First-principles data

| Crystal | Space group | System | Theory | Surface formation energy [J/m^2] |
|---|---|---|---|---|
| Au2 Cu1 Sn4 (110) | C2/m | 11.6-Å-thick slab | r2SCAN | 0.74 |